With PBEsol ΔSCF on r²SCAN geometries, we obtain for the Al_Ti–F_O center in anatase (titanium dioxide) (charge 0, atom: Ti with 5 O at 1.83 to 1.98 Å and 1 F at 2.09 Å, 2.1 Å from the defect) (remark: such values missed their lab check, which had only other elements) a Ti 2p core-level shift (CLS) referenced to the ideal bulk crystal of 0.01 eV.
Calculations on a Ti atom (bonded to 4 N at 2.00 to 2.12 Å and 1 O at 2.17 Å; 2.3 Å from the defect's centre; in the electrode's outer plane) at an N vacancy (in the electrode's outer plane) in a stack of amorphous HfO2 sandwiched between TiN(001) electrodes with PBEsol ΔSCF on r²SCAN geometries (remark: atoms' shifts narrowly missed their lab check; one small model of the interface; the stack has a lower, rebuilt form) yield an E_B(Ti 2p, with defect) − E_B(Ti 2p, same atom without defect) of -0.26 eV, a Ti 2p initial-state shift referenced to the same atom without the defect of -0.30 eV and a contribution of final-state screening to the titanium 2p XPS shift compared with the same atom without the defect of 0.04 eV.